[DFT-r2SCAN] amorphous 1:1:2 indium-gallium-zinc oxide, O atom (bonded to 2 In and 2 Zn; 3.22 Å from the defect) at an O vacancy (charge +2; the missing O was bonded to 2 In and 2 Zn; nearest metals Zn at 2.3 Å, In at 2.3 Å, In at 2.3 Å, Zn at 2.8 Å and Zn at 3.2 Å) (remark: such values missed their lab check; a learned potential made the glass): ¹⁷O quadrupolar coupling constant C_Q = 1.80 MHz, η (EFG) = 0.59
[PBEsol on r²SCAN+rVV10 geometries] a shorted capacitor of polar (Pca21) Hf0.5Zr0.5O2 (001) between RuAl(110) electrodes, 8 cation planes thick, ordered alloy, CsCl-type RuAl strained to fit the film, abrupt single-domain model, polarization counted from cubic fluorite, with 1/2 N added for each outermost cation at its top interface, polarized away from the top interface (remark: not checked against measurements; includes any change in the interface's reconstruction): energy relative to the stoichiometric interface (N2 reference at 0 K, uncorrected) = -0.83 eV per N added
[HSE06-D3(BJ)//r²SCAN+rVV10 with a CCSD(T) cluster correction] Si-CH3-terminated α-cristobalite SiO2(101) at 4.9 groups nm⁻², etch step (*O)3Si(CH3) + HF(g) + H2O(g) → (*O)2SiF(CH3) + *OH + H2O(g) (HF breaking the Si-O back bond, with H2O as the proton's relay), simulation cell of 1.63 nm² (remark: r2SCAN+rVV10 missed its lab check on barriers): ΔE‡ relative to the adsorbed reactants = 1.43 eV, barrier height relative to the separated reactants = 0.66 eV, backward barrier from a reaction intermediate = 0.21 eV
[r²SCAN molecular dynamics] monolayer of MoS2, then modified (S replaced by O: 0.7 per nm²), recoil ejection of MoO from the surface, kick along the outward normal to the group MoO as a whole with ligands that it shared with its neighbours, which has 5 Mo-S and 2 O-Mo bonds to the surface and whose Mo lies 1.63 Å below the highest atom, 1.40 nm² cell at 0 K, one trajectory after a recoil of 19.47 eV: height gain of the MoO after 98.91 fs = 3.53 Å, height gain of the MoO after 118.22 fs = 4.04 Å, height gain of the MoO after 140.23 fs = 4.54 Å, height gain of the MoO after 166.65 fs = 5.04 Å, height gain of the MoO after 199.31 fs = 5.53 Å, height gain of the MoO after 238.52 fs = 6.02 Å
[DFT-HSE06] Nb on Sn's site in free-standing monolayer 1T-SnS2 (remark: not checked against measurements): neutral defect formation energy referenced to bcc Nb and α-Sn = -1.33 eV
[RPBE] cobalt [P63/mmc], interstitial He (He_i) diffusion, ferromagnetic, at the highest saddle for diffusion along [001], He next to 6 Co: minimum He-Co distance = 1.94 Å, distance from He to the nearest ideal Co lattice site = 1.77 Å, He jump distance = 1.25 Å
[r²SCAN with HSE06 band edges] PZT 50/50 [R3m], point defect Co_i, Δμi = 0 for all elements, relative to the elemental phases (remark: a lower state may be missing; not checked against measurements): formation energy with the Fermi level at midgap = 1.01 eV, equilibrium charge state for a mid-gap Fermi level = 2 e
[ωB97M-V//ωB97X-D3(BJ)] gas-phase ligand-exchange reaction RhCl3 + Si2H6 → RhHCl2 + SiH3SiH2Cl: κ_Eckart at 100 °C for the highest TS on the triplet path = 1, κ_Eckart at 200 °C for the highest TS on the triplet path = 1, κ_Eckart at 300 °C for the highest TS on the triplet path = 1, κ_Eckart at 400 °C for the highest TS on the triplet path = 1
[LAK ΔSCF on r²SCAN geometries] amorphous Ga-Zn oxide (Ga:Zn = 2:1), O atom (of those within 4 Å) whose 1s level changes most at an O vacancy (charge +2) (remark: not checked against measurements; a learned potential made the glass; without the cell's charged background, about 0.2 eV higher per unit of positive charge; some sites include a lasting rearrangement of the glass): avg. ΔBE(O 1s) (34 sites, vs. mean O BE of the defect-free film) = 0.42 eV, Eb(O 1s, lowest of 34 sites) − Eb(O 1s, defect-free film mean) = -0.62 eV, ΔBE(O 1s) relative to the O mean in the defect-free film (max of 34 sites) = 1.30 eV, mean O 1s binding-energy shift of the 14 sites coordinated by 2 Ga and 1 Zn, referenced to the mean for O in the defect-free film = 0.32 eV, mean O 1s binding-energy shift of the 3 sites coordinated by 2 Ga and 2 Zn, referenced to the mean for O in the defect-free film = 0.41 eV, mean O 1s core-level binding-energy shift over the 9 sites bonded to 3 Ga (relative to the O mean in the defect-free film) = 0.79 eV
[HSE06 ΔSCF on r²SCAN+rVV10 geometries] bare amorphous HfO2 substrate, C atom (in C2H5O; bonded to 3 H and C) of reacted EtOH (split into C2H5O (on Hf) and H (on O)), areal coverage of 0.84 per square nanometer (remark: its lab check passed, but had no case like this; one small patch, and a learned potential made the glass; other products may be lower): binding energy Eb of the carbon 1s level with respect to the vacuum level of the surface without adsorbates (calibrated to one measured line) = 290.24 eV
[r²SCAN ΔSCF on HSE06 geometries] amorphous HfO2 film on amorphous InGaZn4O7, Hf atom (bonded to 6 O at 2.01 to 2.28 Å; 2.1 Å from the defect's centre; 3.8 Å into the amorphous HfO2 from the interface) at an O vacancy (charge 0; 3.1 Å into the amorphous HfO2 from the interface) in a stack (remark: atoms' shifts narrowly missed their lab check; one small model of the interface; includes a wider rearrangement of the stack; the frozen core made Hf's shifts 21% too large in test molecules): Hf 4f binding energy shift relative to the average inside the defect-free amorphous HfO2 = -0.22 eV
[ωB97M-V/SMD//B3LYP-D4] Si-O bond breaking by HF2⁻(aq) in SiO2 modeled as a Si(OH)2F-OSi(OH)3 cluster, with 6 extra explicit water molecules and 1 M etchant, via an associative route (remark: this method missed its lab check; the change with temperature is unreliable): effective activation Gibbs energy at 80 °C (maximum rise above the lowest preceding minimum, reactants included) = 45.1 kJ/mol, base-10 logarithm of the per-bond Eyring rate in s⁻¹ at 80 °C and an etchant concentration of 1 mol L⁻¹ = 6.2